Computed values

bare Cu(111) surface, HfCl4 adsorbed on a full inhibitor layer of (dimethylamino)dimethyl(octyl)silane (bound by SiMe2(nOct)(NMe2) → SiC12H28N* + ½ H2; 1.3 per nm²), less one molecule per cell,, 1.48 nm² supercell by r2SCAN+rVV10 (remark: not checked against measurements) → ΔE_ads for the molecularly adsorbed state (negative = stable) -1.62 eV
bare Mo(110), Mo(C6H6)2 adsorbed on a full inhibitor layer of acetylacetone (enol) (bound by Hacac → C5H7O2* + ½ H2; 3.3 per nm²), less one molecule per cell,, 1.54 nm² cell by optB88-vdW//r2SCAN+rVV10 (remark: not checked against measurements; a structure isn't fully relaxed) → ΔE_ads for the molecularly adsorbed state (negative = stable) -0.93 eV
a-SiO2 (4.1 OH/nm²), tris(dimethylamino)silane adsorbed on a full inhibitor layer of (dimethylamino)trimethylsilane (bound by SiMe3(NMe2) + H* → SiC3H9* + C2H7N; 2.8 per nm²), 1.45 nm² supercell by r2SCAN+rVV10 (remark: not checked against measurements; one patch of a glass that a learned potential made; the slab has a lower form) → ΔE_ads for the molecularly adsorbed state (negative = stable) -0.62 eV
clean TiN(100), butanal adsorbed, 1.16 nm² supercell by rev-vdW-DF2//r2SCAN+rVV10 (remark: not checked against measurements) → ΔE_ads for the molecularly adsorbed state (negative = stable) -1.19 eV